DFT results

GGA-PBEsol predicts that SnSrO3 (Cmcm, orthorhombic) (+1.6% uniaxial deformation along [100], cell otherwise fixed) has an E_strain of 3.177 meV per atom and a uniaxial stress (tension positive) of 4.767 GPa.
LDA predicts that Au3AgCu2 (P4/mmm) has a formation energy of -0.06 eV per atom.